Simulation summary

Task: estimate the RPBE result for the Sigma 17 (334)[1-10] symmetric tilt CSL boundary in molybdenum (BCC) (remark: the same calculation in r2SCAN missed its lab check).
Answer: grain boundary energy 1.782 J/m²

Task: estimate the r2SCAN meta-GGA result for an fcc Cu bicrystal boundary of asymmetric tilt type, 55.9° about [110], plane pair (-1 1 11)/(-7 7 5) (remark: not checked against measurements; a lower structure may exist; sensitive to the k-points).
Answer: grain boundary energy 0.57 J/m²

Q: What does RPBE give for the Σ19 (116)[1-10] symmetric tilt grain boundary in fcc Ir (remark: the same calculation in r2SCAN missed its lab check; may depend on the cell's size)?
A: The grain boundary energy is 1.541 J/m².

Task: estimate the r2SCAN meta-GGA result for the (116)/[1-10] STGB in C11b WSi2 (remark: not checked against measurements).
Answer: grain boundary energy 1.271 J/m² and excess volume per area 0.16 Å

Q: What does DFT (PBEsol) give for the Σ3 (22-1)/(001) [1-10] asymmetric tilt GB in bcc W (remark: the same calculation in r2SCAN missed its lab check)?
A: The grain boundary energy is 1.686 J/m².

Task: estimate the RPBE result for the (30-37)[1-210] symmetric tilt grain boundary in hcp Ru (remark: the same calculation in r2SCAN missed its lab check).
Answer: grain boundary energy 1.431 J/m²

Task: estimate the r2SCAN meta-GGA result for the (221)[1-10] STGB in rutile SnO2 (remark: not checked against measurements).
Answer: grain boundary energy 1.679 J/m² and excess volume per area 0.07 Å

Task: estimate the RPBE result for the (21-34) twin interface in Ti (hcp) (remark: the same calculation in r2SCAN missed its lab check; the boundary is a wide layer).
Answer: grain boundary energy 0.739 J/m²

Task: estimate the DFT (PBEsol) result for the asymmetric 48.2° grain boundary (5 -7 1)/(-1 -1 1) (Σ15) in fluorite NiSi2 (remark: not checked against measurements).
Answer: grain boundary energy 0.95 J/m²

Task: estimate the RPBE result for a (32-54) twin in TaN (WC prototype) (remark: not checked against measurements).
Answer: grain boundary energy 2.716 J/m²

Task: estimate the RPBE result for a Σ99(771) symmetric tilt grain boundary with rotation axis [1-10] in fcc gold (remark: the same calculation in r2SCAN missed its lab check; a lower structure may exist; may depend on the cell's size).
Answer: grain boundary energy 0.224 J/m²

Task: estimate the DFT (PBEsol) result for the Σ37 (743)[-111] symmetric tilt grain boundary in CsCl-type IrAl (remark: not checked against measurements; may depend on the cell's size).
Answer: grain boundary energy 1.139 J/m²

Task: estimate the RPBE result for the Σ7 (321)[-111] symmetric tilt grain boundary in CsCl-type RhAl (remark: not checked against measurements).
Answer: grain boundary energy 1.119 J/m²

Task: estimate the r2SCAN meta-GGA result for the Σ73 (830)[001] symmetric tilt grain boundary in fcc Al (remark: this method missed its lab check).
Answer: grain boundary energy 0.685 J/m² and excess volume per area 0.47 Å

Q: What does RPBE give for the Σ57 (227)[1-10] symmetric tilt grain boundary in CsCl-type NiAl (remark: not checked against measurements)?
A: The grain boundary energy is 1.026 J/m².

Task: estimate the RPBE result for the Σ39 (752)[-111] symmetric tilt grain boundary in bcc Ta (remark: the same calculation in r2SCAN missed its lab check).
Answer: grain boundary energy 1.262 J/m²

Task: estimate the r2SCAN meta-GGA result for the Σ59 (7-13)[11-2] symmetric tilt grain boundary in fluorite CoSi2 (remark: not checked against measurements; a lower structure may exist).
Answer: grain boundary energy 1.243 J/m² and excess volume per area 0.07 Å

Task: estimate the DFT (PBEsol) result for the Σ19 (116)[1-10] symmetric tilt grain boundary in rock-salt MgO (remark: not checked against measurements).
Answer: grain boundary energy 2.151 J/m²

Task: estimate the DFT (PBEsol) result for the Σ11 (77-1)/(-5-57) ATGB (tilt axis [1-10]) in fcc-Rh (remark: the same calculation in r2SCAN missed its lab check).
Answer: grain boundary energy 1.398 J/m²

Q: What does DFT (PBEsol) give for the asymmetric 26.5° grain boundary (7 -12 4)/(-13 -6 2) (Σ19) in L12 Al3Sc (remark: not checked against measurements; a lower structure may exist; may depend on the cell's size)?
A: The grain boundary energy is 1.13 J/m².

Task: estimate the RPBE result for the Σ5 (210) twin boundary in B20 CoSi (remark: not checked against measurements).
Answer: grain boundary energy 0.907 J/m²

Task: estimate the DFT (PBEsol) result for the 39° asymmetrical (2 -1 2)//(3 -7 14) boundary in C11b-structured MoSi2 (remark: not checked against measurements; a lower structure may exist).
Answer: grain boundary energy 2.42 J/m²

Q: What does DFT (PBEsol) give for the asymmetric 40.5° grain boundary (5 -14 3)/(-5 -13 6) (Σ23) in CsCl-type OsAl (remark: not checked against measurements; a lower structure may exist)?
A: The grain boundary energy is 1.6 J/m².

Task: estimate the DFT (PBEsol) result for the asymmetric 64° grain boundary (-1 -3 5)/(-2 0 1) in MnP-type NiSi (remark: not checked against measurements).
Answer: grain boundary energy 1.19 J/m²

Q: What does r2SCAN meta-GGA give for the Σ67 (337)[1-10] symmetric tilt grain boundary in rock-salt TiN (remark: not checked against measurements)?
A: The grain boundary energy is 2.689 J/m² and the excess volume per area is 0.57 Å.

Task: estimate the r2SCAN meta-GGA result for the Σ83 (119)[1-10] symmetric tilt grain boundary in rock-salt HfN (remark: not checked against measurements; may depend on the cell's size).
Answer: grain boundary energy 1.74 J/m² and excess volume per area 0.87 Å

Task: estimate the DFT (PBEsol) result for the (20-25)[1-210] symmetric tilt grain boundary in hcp Re (remark: the same calculation in r2SCAN missed its lab check; a lower structure may exist).
Answer: grain boundary energy 1.350 J/m²

Q: What does HSE06 hybrid DFT give for the Σ83 (735)[11-2] symmetric tilt grain boundary in diamond-cubic Ge (remark: not checked against measurements; may depend on the cell's size)?
A: The grain boundary energy is 0.792 J/m².

Task: estimate the RPBE result for the (11-25)[1-100] symmetric tilt grain boundary in hcp Hf (remark: the same calculation in r2SCAN missed its lab check; a lower structure may exist; may depend on the cell's size).
Answer: grain boundary energy 0.839 J/m²

Task: estimate the r2SCAN meta-GGA result for the asymmetric 52.2° grain boundary (3 -4 0)/(2 -11 10) (Σ75) in CsCl-type RuAl (remark: not checked against measurements).
Answer: grain boundary energy 1.7 J/m²

Q: What does RPBE give for the Sigma 17 (530)[001] symmetric tilt CSL boundary in iron (BCC) (remark: the same calculation in r2SCAN missed its lab check)?
A: The grain boundary energy is 1.478 J/m².

Task: estimate the DFT (PBEsol) result for the Σ13 (320)[001] symmetric tilt grain boundary in fcc Ag (remark: the same calculation in r2SCAN missed its lab check).
Answer: grain boundary energy 0.585 J/m²